Computed values

rhombohedral Sb (space group R-3m), neutral C interstitial, 32-atom cell
functional: PBE+D3(BJ)
density of electronic states g(E) within roughly 0.4 eV on either side of the Fermi level: 0.327 states/eV per atom

NbHfTe4 (space group P-6m2, No. 187), neutral point defect Cu(i), 24-atom cell
functional: rev-vdW-DF2
density of electronic states g(E) within roughly 0.4 eV on either side of the Fermi level: 0.570 states/eV per atom

PtPdSi2 (space group Pmn21, No. 31)
functional: PBE
density of electronic states g(E) within roughly 0.4 eV on either side of the Fermi level: 0.254 states/eV per atom

Ta3Nb3C4N2 (space group C2, No. 5)
functional: LDA
density of electronic states g(E) within roughly 0.4 eV on either side of the Fermi level: 0.431 states/eV per atom

CoTiF6 (space group Fm-3m, No. 225), neutral point defect V(F), 32-atom cell
functional: PBEsol
remark: not the ground state
density of electronic states g(E) within roughly 0.4 eV on either side of the Fermi level: 0.447 states/eV per atom
spin polarization around the Fermi energy: -99.76 %
net spin magnetic moment per cell: 11 μB
largest atomic spin magnetic moment: 2.504 μB

ZrTa5C6 (space group P-3m1)
functional: r2SCAN+D3(BJ)
density of electronic states g(E) within roughly 0.4 eV on either side of the Fermi level: 0.280 states/eV per atom

Ti3Ta3C4Si2 (space group P3m1, No. 156), neutral point defect V(C) (site 3 of 4), 48-atom cell
functional: r²SCAN
density of electronic states g(E) within roughly 0.4 eV on either side of the Fermi level: 0.385 states/eV per atom

Co2Ni3Al5 (space group Cmmm, No. 65)
functional: r2SCAN+rVV10
density of electronic states g(E) within roughly 0.4 eV on either side of the Fermi level: 0.473 states/eV per atom

YbTlSSe (space group R3m, No. 160), neutral point defect Yb(Tl), 28-atom cell
functional: r²SCAN
density of electronic states g(E) within roughly 0.4 eV on either side of the Fermi level: 1.273 states/eV per atom

TiNbB2 (space group Amm2, No. 38), point defect Zr(Nb), 1 in 7
functional: BLYP
density of electronic states g(E) within roughly 0.4 eV on either side of the Fermi level: 0.474 states/eV per atom

Ti2WMoSi4 (space group Pmm2)
functional: PBE
density of electronic states g(E) within roughly 0.4 eV on either side of the Fermi level: 0.464 states/eV per atom

CdAu3P6 (space group C2)
functional: PBE+D3
density of electronic states g(E) within roughly 0.4 eV on either side of the Fermi level: 0.271 states/eV per atom

Ge3C (space group P2/m, No. 10)
functional: r²SCAN
density of electronic states g(E) within roughly 0.4 eV on either side of the Fermi level: 0.148 states/eV per atom

TiPdGe (space group P31m, No. 157)
functional: PBE
density of electronic states g(E) within roughly 0.4 eV on either side of the Fermi level: 0.663 states/eV per atom

TiMo7N8 (space group P3m1), neutral Mo vacancy (site 1 of 3), 32-atom cell
functional: PBE
density of electronic states g(E) within roughly 0.4 eV on either side of the Fermi level: 0.453 states/eV per atom

hcp Al (space group P63/mmc), neutral Al interstitial, 72-atom cell
functional: PW91
density of electronic states g(E) within roughly 0.4 eV on either side of the Fermi level: 0.461 states/eV per atom

Pd2PtCo3O6 (space group C2/m, No. 12)
functional: PBEsol
density of electronic states g(E) within roughly 0.4 eV on either side of the Fermi level: 0.234 states/eV per atom

GeSi2C2Sn (space group P3m1, No. 156), neutral point defect Sn(C) (next to 3 Si and 1 Sn), 24-atom cell
functional: PBEsol
density of electronic states g(E) within roughly 0.4 eV on either side of the Fermi level: 0.127 states/eV per atom

WVS2Se2 (space group P-6m2, No. 187), neutral point defect v(W), 24-atom cell
functional: LDA
remark: doubtful: the average over energy may be far from the value at the Fermi level itself, and can even change the other way
density of electronic states g(E) within roughly 0.4 eV on either side of the Fermi level: 0.696 states/eV per atom

indium (space group I-43m, No. 217), point defect Pb(In) (site 1 of 4), 1 in 29
functional: PBE
density of electronic states g(E) within roughly 0.4 eV on either side of the Fermi level: 0.456 states/eV per atom

Ta5NbSb2 (space group P-4m2, No. 115)
functional: r²SCAN
density of electronic states g(E) within roughly 0.4 eV on either side of the Fermi level: 0.430 states/eV per atom
ΔE_mix vs. Pm-3n Nb3Sb and Pm-3n Ta3Sb: 0.295 meV/atom

thorium dodecaboride (space group Fm-3m, No. 225)
functional: rVV10
density of electronic states g(E) within roughly 0.4 eV on either side of the Fermi level: 0.132 states/eV per atom

zirconium nitride (space group P63/mmc, No. 194), neutral point defect V(N), 36-atom cell
functional: PBEsol
density of electronic states g(E) within roughly 0.4 eV on either side of the Fermi level: 0.290 states/eV per atom

IrCoSi4 (space group R-3m, No. 166), neutral point defect Si(Co), 24-atom cell
functional: PBEsol
density of electronic states g(E) within roughly 0.4 eV on either side of the Fermi level: 0.294 states/eV per atom

YNbSi4 (space group Amm2, No. 38), neutral point defect V(Y), 30-atom cell
functional: PBE
density of electronic states g(E) within roughly 0.4 eV on either side of the Fermi level: 0.320 states/eV per atom

Th4Al7Zn (space group C2221, No. 20), middle pair
functional: r²SCAN
density of electronic states g(E) within roughly 0.4 eV on either side of the Fermi level: 0.774 states/eV per atom
pair interaction energy (negative = attractive): 0.006 eV

MgYAg (space group P31m), neutral Mg vacancy, 27-atom cell
functional: r²SCAN
density of electronic states g(E) within roughly 0.4 eV on either side of the Fermi level: 0.808 states/eV per atom

PdPt3SiGe3 (space group I4mm, No. 107)
functional: PBE
density of electronic states g(E) within roughly 0.4 eV on either side of the Fermi level: 0.220 states/eV per atom
ΔE_mix vs. I4mm Pd4SiGe3 and I4mm Pt4SiGe3: -2.092 meV/atom

Li3Pb (space group Fm-3m), neutral Li-on-Pb antisite, 32-atom cell
functional: PBE
density of electronic states g(E) within roughly 0.4 eV on either side of the Fermi level: 0.311 states/eV per atom

As4P (space group Cm, No. 8), point defect Sb(As) (site 3 of 8), 1 in 24
functional: LDA
density of electronic states g(E) within roughly 0.4 eV on either side of the Fermi level: 0.151 states/eV per atom

MoAg (space group P21/m, No. 11)
functional: r²SCAN
density of electronic states g(E) within roughly 0.4 eV on either side of the Fermi level: 0.520 states/eV per atom

CV2 (space group P-3m1, No. 164)
functional: r²SCAN
density of electronic states g(E) within roughly 0.4 eV on either side of the Fermi level: 0.526 states/eV per atom